Simulation summary

GaAl2P3 (P3m1) / GGA-PBEsol / volumetric mass density: 2.946 g cm⁻³ / ⟨dNN⟩: 2.363 angstrom / lattice parameter a: 3.861 angstrom / c: 9.457 angstrom / average Ga-site bond length (4 nearest neighbors): 2.362 angstrom
NbP (niobium phosphide) (F-43m, no. 216) / GGA-PBE / volumetric mass density: 4.739 g cm⁻³ / ⟨dNN⟩: 2.416 angstrom / lattice parameter a: 5.579 angstrom / minimum distance from Nb to any other atom: 2.416 angstrom [lab value: NbP (tetragonal, I41md): density 6.54 g/cm³ (theoretical density)]
Pb2ZrTiO6 (lead zirconium titanium oxide) (R3m, no. 160) / GGA-PBE / volumetric mass density: 7.778 g cm⁻³ / ⟨dNN⟩: 2.067 angstrom / lattice parameter a: 5.777 angstrom / c: 14.39 angstrom
Ni4N (Pm-3m), -1% biaxial strain in the (110) plane / GGA-PBEsol / volumetric mass density: 8.376 g cm⁻³ / ⟨dNN⟩: 1.979 angstrom / shortest center-to-vertex distance in the Ni coordination polyhedron: 1.820 angstrom / longest Ni–X distance (X = first-shell neighbor): 2.632 angstrom / strain component in the direction normal to (110): 1.205 %
CsLaHf2O6 (cesium lanthanum hafnium oxide) (P4/mmm, no. 123) / GGA-PBE / volumetric mass density: 8.315 g cm⁻³ / ⟨dNN⟩: 2.241 angstrom / lattice parameter a: 4.168 angstrom / c: 8.334 angstrom / average La-site bond length (12 nearest neighbors): 2.807 angstrom
Hf3VN4 (Imm2) / r²SCAN / volumetric mass density: 12.29 g cm⁻³ / ⟨dNN⟩: 2.190 angstrom / lattice parameter a: 3.054 angstrom / unit cell dimension b: 10.77 angstrom / c: 5.278 angstrom / average V-site bond length (6 nearest neighbors): 2.181 angstrom
GaAs (gallium arsenide) / GGA-PBE / volumetric mass density: 5.054 g cm⁻³ / ⟨dNN⟩: 2.490 angstrom / lattice parameter a: 5.750 angstrom / average As-site bond length (4 nearest neighbors): 2.490 angstrom [lab value: density 5.31 g/cm³ (zincblende, 300 K), a = 5.65 Å (300 K)]
CuPt-ordered In0.5Ga0.5As / GGA-PBEsol / volumetric mass density: 5.451 g cm⁻³ / ⟨dNN⟩: 2.500 angstrom / lattice parameter a: 4.156 angstrom / c: 20.43 angstrom / average As-site bond length (4 nearest neighbors): 2.550 angstrom